Within rev-vdW-DF2//r2SCAN+rVV10, the reaction [C4H12NSi]* + Ru(cymene)(chd) → [C4H12NSi]Ru(cymene)* + chd (Ru(cymene)(chd) = (1,3-cyclohexadiene)(p-cymene)ruthenium) at a full inhibitor layer of bis(dimethylamino)dimethylsilane (bound by SiMe2(NMe2)2 + H* → SiC4H12N* + C2H7N; 2.1 per nm²), less one molecule per cell, on amorphous SiO2 with 4.1 OH per 100 Å² of surface (1.45 nm² supercell) (remark: not checked against measurements; from a constrained structure, not a true saddle; one patch of a glass that a learned potential made; the reference layer relaxed to a lower form; the slab has a lower form; the true top may be higher) is found to have a transition-state energy (relative to the separated reactants) of 1.77 eV and an activation barrier (from the adsorbed state) of 2.63 eV.
Within rev-vdW-DF2, C_Se defect in a free-standing GaSe monolayer (remark: such values missed their lab check) is found to have a transition level above valence band (+2/+1) of -0.75 eV, a transition level below conduction band (+2/+1) of 2.62 eV, a transition level relative to the vacuum level (+2/+1) of -6.77 eV, a transition level above valence band (+1/0) of -0.20 eV, a transition level below conduction band (+1/0) of 2.07 eV and a transition level relative to the vacuum level (+1/0) of -6.22 eV.
A lattice vacancy in elemental silicon (charge -1, spin 1/2, about C2v symmetry, nucleus: Si with 4 Si at 2.36 to 2.38 Å, 4.05 Å from the atom with the most spin, mean of 2 alike) was studied in HSE06 hybrid DFT (remark: not the lowest state that a search found; the ground state is unsure; rough, as it's sensitive to the k-mesh; the isotropic part lacks core polarization), where its principal ²⁹Si hyperfine value (smallest in size) equals -20.5 MHz, its principal ²⁹Si hyperfine value (middle in size) equals -21.3 MHz and its principal ²⁹Si hyperfine value (largest in size) equals -32.8 MHz.
SiF2 on clean α-Al2O3(0001) (coverage 0.73 per nm², reacted: split into Si (on O) and 2 × F (on Al), 2 Si-F bonds opened) was studied in HSE06-D3//r2SCAN+rVV10 (remark: not checked against measurements; other products may be lower), where its reactive adsorption energy from the gas (negative if exothermic) equals -3.76 eV.
a free-standing (0001) film of 4 cation layers cut from hexagonal (P-3m1) La2O3 (3.9 × 3.9 × 6.1 Å cell setting, 2×2 lateral supercell, uptake of 7 H2O per 53 Å² of each surface) was studied in LDA on r2SCAN+rVV10 geometries (remark: not checked against measurements; the film left that phase as it relaxed, and what it became depends on the search; the phase may yet survive in DFT), where its excess energy per surface area (mean of both faces, relative to the crystal and free H2O at 0 K) equals -2.067 J/m² and its energy relative to the bulk hexagonal (P-3m1) phase and free H2O at 0 K equals -861.6 meV per cation.
the gas-phase dissociative electron attachment e⁻ + ZnMe(vinyl) → ZnMe⁻ + C2H3 was studied in ωB97M-V//ωB97X-D3(BJ) (remark: not checked against measurements), where its thermochemical threshold energy at 0 K equals 2.69 eV.
Within r2SCAN+rVV10 + harmonic transition-state theory on rescaled r2SCAN geometries and vibrations, Cl_i diffusion in copper dialuminide (space group I4/mcm) (along the fastest direction [001], p(Cl2) = 1 bar, assuming a dilute solution and no compound formation) (remark: not checked against measurements) is found to have a log10 of the permeability in atoms/(m s) (100 °C) of -12.8, a log10 of the permeability in atoms/(m s) (400 °C) of 0.8 and a log10 of the permeability in atoms/(m s) (800 °C) of 7.1.
An O atom (bonded to 1 In and 2 Ga at 1.84 to 2.21 Å) in amorphous InGaZnO4 (cooled at 270 K/ps) (defect-free, quenched sample 3) was studied in r2SCAN with semicore states (remark: such values missed their lab check; a learned potential made the glass), where its quadrupole coupling C_Q of ¹⁷O equals 6.72 MHz.
Within r2SCAN+rVV10, the etch step (*N)2SiF2 + HCOOH(g) → (*N)SiF2(OCHO) + *NH (HCOOH breaking the Si-N back bond; once the site has reacted with 1 HF; the site also has a dative bond to *NH2) on β-Si3N4(0001) with 6.0 NH2 and 6.0 NH per nm² (1.50 nm² cell) (remark: this method missed its lab check on barriers; other bonds change too) is found to have a reverse barrier of 3.21 eV.
Within r2SCAN+rVV10, CoCp(CO)2 adsorbed on Ir(111), with a quarter layer of O in fcc hollows (2×2) (molecular adsorption, coverage 0.98 nm⁻²) (remark: partly dissociated, with a bond stretched by over 18%; at best metastable, as a reacted form is lower in r2SCAN+rVV10; a bond of the surface opens) is found to have a deformation energy of the surface of 2.25 eV, a deformation energy of the adsorbate of 3.95 eV, an interaction energy of the deformed adsorbate and surface of -8.58 eV and a nonlocal dispersion term of the adsorption energy of -0.95 eV.
Within r2SCAN+rVV10, the reaction HfCp(OMe)3 → Hf(C5H5)(OMe)2* + OMe* (HfCp(OMe)3 = (cyclopentadienyl)trimethoxohafnium) on clean Co(0001) surface (0.84 nm² supercell) (remark: crowded by its periodic images) is found to have a Bader charge of the reacting Co atom at the transition state of 0.19 e, a Bader charge of the reacting Hf atom at the transition state of 2.21 e and a Bader charge of the reacting O atom at the transition state of -1.19 e.
Within RPBE, Ni6 cluster on Ta(110) (lowest-energy structure found, unreacted with the surface) (remark: the same calculation in r2SCAN+rVV10 missed its lab check) is found to have a binding energy per atom against isolated adatoms (positive if bound) of 0.02 eV, an energy to detach one atom as an isolated adatom of -0.09 eV, an energy per atom relative to the bulk metal of -0.43 eV, a binding energy per atom against free atoms (positive if bound) of 4.56 eV, an energy to split into adsorbed clusters of 4 and 2 atoms of -0.06 eV and an energy to split into adsorbed clusters of 3 and 3 atoms of -0.07 eV.
Fe on the Ge site in alpha-germanium(II) telluride (each chemical potential set to the energy per atom of the pure element) was studied in rev-vdW-DF2 with HSE06 band edges (remark: not checked against measurements), where its formation energy with Fermi level in mid gap equals 1.22 eV and its most stable charge with Fermi level in mid gap equals 0.00 e.
Within rev-vdW-DF2//r2SCAN+rVV10, the reaction Mo(PhEt)2 → C16H19Mo* + H* (by C-H scission; Mo(PhEt)2 = bis(ethylbenzene)molybdenum) at a full inhibitor layer of acetylacetone (enol) (bound by Hacac → C5H7O2* + ½ H2; 2.7 per nm²) on clean W(110) surface (1.48 nm² supercell) (remark: not checked against measurements) is found to have a reaction energy (from the separated reactants to the adsorbed products) of 0.91 eV.
Within transition-state theory on HSE06-D3(BJ)//r2SCAN+rVV10, MoO2Cl2 adsorbed on bare noncrystalline HfO2 (lateral cell area 1.19 nm², under 10 Pa of gas) (remark: not checked against measurements; one patch of a glass that a learned potential made) is found to have a log10 of the equilibrium fractional coverage by the intact molecule, ignoring reactions (250 °C) of 0.0.
Within r2SCAN on HSE06 geometries, Ga on the In site in bixbyite diindium trioxide (space group Ia-3) (charge +1, spin 1/2, on the In site with 6 O at a mean 2.18 Å, about C1 symmetry, nucleus: In with 6 O at 2.11 to 2.34 Å, 2.34 Å from the atom with the most spin) (remark: the isotropic part lacks core polarization) is found to have an isotropic ¹¹⁵In hyperfine coupling a of -38.8 MHz and an axial ¹¹⁵In hyperfine coupling b (A∥ = a + 2b) of -1.98 MHz.